DFT results

formula, space group, theory, remark, formation energy [eV per atom]
CsScMoWO8, P3m1, DFT (r2SCAN), -, -2.65
TiNbCN, I-4m2, DFT (PBEsol), doubtful: it includes the strain energy of another functional's geometry, -1.34
ordered NiGe0.5Si0.5, Pmc21, DFT (PBE), doubtful: it includes the strain energy of another functional's geometry, -0.34
PtFeCo3Ni3, C2/m, PET-OMat-S (machine-learned potential), -, -0.04